Calculated properties

Q: What does r²SCAN+rVV10 give for ordered SnPbSe0.5Te1.5 (space group R3m, no. 160)?
A: The energy of formation is -0.42 eV per atom.

Task: estimate the HSE06 result for PtCoF6 (space group R-3, no. 148).
Answer: largest spin moment on one atom 2.741 μB

Task: estimate the PET-OMat-S (machine-learned potential) result for Ti2VSiC4 (space group P3m1, no. 156) (-1.5% [11-20] uniaxial strain, lateral dimensions fixed).
Answer: lowest optical phonon at the zone centre (negative if imaginary) 90.72 cm⁻¹

Task: estimate the PBEsol+SOC result for Rb2LuBiS4 (space group P2/m) (at 4 GPa).
Answer: calculated band gap 1.72 eV

Q: What does r2SCAN give for Nb4V (space group C2/m, no. 12) (remark: without LO-TO splitting)?
A: The top optical phonon is 195 cm⁻¹.

In the lab, unstrained MgGeP2 (sphalerite, F-43m) shows a band gap of 2.0 eV.
Q: What does r²SCAN+D3(BJ) give for chalcopyrite MgGeP2 (under uniaxial strain of +1.6% in the [001] direction)?
A: The calculated band gap is 1.79 eV.

As measured, Pb0.8Sn0.2Te (alloy, Fm-3m) has a band gap of 0.21 eV (300 K, p-type, electrolyte contact, near-surface region, capacitance-voltage extrapolation).
Task: estimate the HSE06 result for SnPb4Te5 (space group R-3m, no. 166).
Answer: calculated smallest direct gap 0.958 eV

Q: What does r2SCAN give for Al3NiCu2Ti2Hf (space group Amm2, no. 38)?
A: The calculated band gap is 0.00 eV.

Task: estimate the PBEsol result for NiIrMnV (space group Pmmm, no. 47) (under uniaxial strain of +2% in the [100] direction) (remark: doubtful).
Answer: net moment 0.33 μB per atom

Task: estimate the mBEEF result for Ag4BC (space group P4/mmm).
Answer: density of states within about 0.4 eV of the Fermi level 0.453 states/eV per atom

Task: estimate the HSE06 result for Ir2RhSc (space group P4/mmm, no. 123).
Answer: bulk modulus 250 GPa

Q: What does r2SCAN give for Cu3O (space group P6_322, no. 182) (cell parameters taken from Cu3N)?
A: The mean distance to the nearest neighbour is 2.023 Å and the mean distance from the O site to its 6 nearest neighbours is 2.023 Å.